Simulation summary

Within r²SCAN, the (331) surface of YScPd2 (space group Fm-3m) is found to have a surface energy of 1.3 J/m².
A (151) slab of NbMoB (space group #63) was studied in r²SCAN, where its surface energy equals 3.2 J/m².
A (110) slab of cubic antiperovskite Ba3SnO (same facet, different termination) was studied in GGA-PBE, where its surface energy equals 0.7 J/m².
The (0001) surface of YHBr (space group R-3m) was studied in r2SCAN+rVV10, where its surface energy equals 0.1 J/m².
A (010) slab of CrB-type molybdenum monoboride was studied in r²SCAN, where its surface energy equals 2.8 J/m².